Simulation summary

Within rev-vdW-DF2//r2SCAN+rVV10, the reaction MoCl5 → MoCl4* + Cl* at a full inhibitor layer of ethanethiol (bound by EtSH → C2H5S* + ½ H2; 5.0 per nm²), less one molecule per cell, on bare TiN(100) slab (1.78 nm² cell) (remark: not checked against measurements; from a constrained structure, not a true saddle) is found to have a transition-state level, with the zero of energy at the separated reactants of -2.25 eV, a surface reaction barrier starting from the adsorbed state of 0.79 eV and a transition-state energy difference between the inhibited and uninhibited surfaces (inhibited − uninhibited, each at its best site) of 2.58 eV.

The reaction O-[C3H9Si]* + Si(OH)(OtBu)3 → O-Si(OtBu)3* + [C3H9Si]OH (Si(OH)(OtBu)3 = tris(tert-butoxy)(hydroxy)silane) at a full inhibitor layer of (dimethylamino)trimethylsilane (bound by SiMe3(NMe2) + H* → SiC3H9* + C2H7N; 0.7 per nm²) on methyl-functionalized amorphous SiO₂ (model of SiOCH) with 2.8 Si-CH₃/nm² and 1.4 OH/nm² (1.45 nm² cell, gas at 10 Pa) was studied in transition-state theory on optB88-vdW//r2SCAN+rVV10 (remark: not checked against measurements; a higher saddle may lie on the way; from a constrained structure, not a true saddle; one patch of a glass that a learned potential made; the slab may have a lower form; with estimated vibrations), where its log10 of the net rate per site in s⁻¹ at 150 °C, for this reaction in the absence of competing ones equals -28.7, its log10 of the net rate per site in s⁻¹ at 250 °C, for this reaction in the absence of competing ones equals -23.9 and its log10 of the net rate per site in s⁻¹ at 350 °C, for this reaction in the absence of competing ones equals -20.7.

The reaction O-H* + HfCp(OMe)3 → O-Hf(C5H5)(OMe)2* + MeOH (HfCp(OMe)3 = (cyclopentadienyl)trimethoxohafnium) at a full inhibitor layer of butanethiol (bound by BuSH + OH* → C4H9S* + H2O; 3.3 per nm²), less one molecule per cell, on amorphous HfO₂ surface with an OH density of 6.7 nm⁻² (1.19 nm² cell, gas at 10 Pa) was studied in transition-state theory on rev-vdW-DF2//r2SCAN+rVV10 (remark: not checked against measurements; one patch of a glass that a learned potential made; with estimated vibrations), where its log10 of the net rate per site in s⁻¹ at 150 °C, for this reaction in the absence of competing ones equals 2.9, its log10 of the net rate per site in s⁻¹ at 250 °C, for this reaction in the absence of competing ones equals 1.5 and its log10 of the net rate per site in s⁻¹ at 350 °C, for this reaction in the absence of competing ones equals 0.4.

Within transition-state theory on optB88-vdW//r2SCAN+rVV10, bis(ethylcyclopentadienyl)ruthenium adsorbed on a full inhibitor layer of aniline (bound by aniline → C6H6N* + ½ H2; 3.5 per nm²) on W(110), with half a layer of O in threefold hollows (2×1) (1.70 nm² cell) (remark: not checked against measurements; with estimated vibrations) is found to have a log10 of the rate coefficient for molecular desorption in s⁻¹ at 150 °C of 11.7 and a log10 of the rate coefficient for molecular desorption in s⁻¹ at 250 °C of 13.0.

Within transition-state theory on r2SCAN+rVV10, the reaction Ru(cymene)(chd) → Ru(cymene)* + chd (Ru(cymene)(chd) = (1,3-cyclohexadiene)(p-cymene)ruthenium) on amorphous Si3N4 with 4.3 NH2 and 4.3 NH per nm² (1.16 nm² cell, gas at 10 Pa) (remark: this method missed its lab check on sticking probabilities; a lower path may exist; its edge-sharing tetrahedra may be unusually reactive; one patch of a glass that a learned potential made; the slab has a lower form) is found to have a log10 of the net rate per site in s⁻¹ at 150 °C, for this reaction in the absence of competing ones of -26.4, a log10 of the net rate per site in s⁻¹ at 250 °C, for this reaction in the absence of competing ones of -21.7, a log10 of the net rate per site in s⁻¹ at 350 °C, for this reaction in the absence of competing ones of -18.6 and a log10 of the net rate per site in s⁻¹ at 450 °C, for this reaction in the absence of competing ones of -16.2.

HfCl4 adsorbed on a full inhibitor layer of aniline (bound by aniline → C6H6N* + H*; 2.7 per nm²) on bare noncrystalline Al₂O₃ (1.11 nm² cell) was studied in rev-vdW-DF2//r2SCAN+rVV10 (remark: not checked against measurements; one patch of a glass that a learned potential made), where its energy change on adsorption of the intact molecule (negative if bound) equals -1.04 eV.

The reaction O-H* + Ru(EtCp)2 → O-Ru(EtCp)* + EtCpH (Ru(EtCp)2 = bis(ethylcyclopentadienyl)ruthenium) at a full inhibitor layer of bis(dimethylamino)dimethylsilane (bound by SiMe2(NMe2)2 + H* → SiC4H12N* + C2H7N; 1.9 per nm²), less one molecule per cell, on disordered RuO₂ adlayer on Ru(0001) with surface OH coverage of 3.8 per nm² (model of native RuOx on Ru) (1.57 nm² cell) was studied in r2SCAN+rVV10 (remark: one patch of a glass that a learned potential made), where its r‡(H–C) for the reacting atoms equals 1.33 Å, its r‡(Ru–O) for the reacting atoms equals 2.01 Å, its r‡(O–H) for the reacting atoms equals 1.24 Å, its shortest of the 5 reacting Ru–C distances at the transition state equals 2.29 Å and its transition-state Ru···C separation, maximum of 5 reacting pairs equals 3.62 Å.

Within transition-state theory on r2SCAN+rVV10, the reaction RuO4 → RuO4* (between the inhibitors) at a full inhibitor layer of ethanethiol (bound by EtSH → C2H5S* + ½ H2; 6.3 per nm²) on bare Ru(0001) (1.57 nm² cell, gas at 10 Pa) (remark: not checked against measurements; each molecule is taken to wait as the bound ion; from a constrained structure, not a true saddle; the adsorbed precursor is ionized, so this holds only at about one per cell; the inhibitors move aside, over an unknown barrier; the top may be a constrained point on the way into the layer; with estimated vibrations) is found to have a log10(A / s⁻¹) for the reaction from the adsorbed state at 250 °C of 11.2 and a common logarithm of the forward reaction rate coefficient (per second, from the adsorbed state) at 250 °C of 1.8.